{"compound": "Y2IrPdC", "space_group": "#123", "system": "Lu atom occupying an Y lattice site, 1 in 12", "method": "MACE-MPA-0 (machine-learned potential)", "energy of substitution [eV]": -0.12}
{"compound": "Pb4SnSSe4", "space_group": "#12", "system": "(110) slab, 8.1 Å film", "method": "PET-OMAD-S (machine-learned potential)", "surface energy σ [J m⁻²]": 0.42}
{"compound": "MgIr2", "space_group": "P63/mmc", "system": "neutral Ir vacancy (12-fold site), 36-atom cell, Ir-rich", "method": "HSE06 hybrid DFT", "remark": "doubtful: it includes the strain energy of another functional's geometry", "defect formation energy [eV]": 1.25}
{"compound": "Ta3TiC3Si", "space_group": "#8", "system": "(010) slab, 4.6 Å film", "method": "HSE06 hybrid DFT", "remark": "doubtful: it includes the strain energy of another functional's geometry", "surface energy σ [J m⁻²]": 3.29}
{"compound": "NbPtAu", "space_group": "Cmcm", "system": "(001) surface, 6.9 Å film", "method": "r2SCAN meta-GGA", "WF [eV]": 4.91}
{"compound": "HfZr2Se2Te4", "space_group": "#8", "method": "GAM", "remark": "doubtful: it includes the strain energy of another functional's geometry", "ΔHf [eV atom⁻¹]": -0.55}
{"compound": "delta-Cr", "system": "(001) slab, 12.9 Å film", "experiment": "Cr (bcc, Im-3m): mean surface energy = 2.2 J/m²", "method": "ADP (force field)", "surface energy σ [J m⁻²]": 2.11}
{"compound": "CdHg2S2Se", "space_group": "#36", "method": "N12-SX", "computed lowest direct band-gap energy E_dir [eV]": 0.804}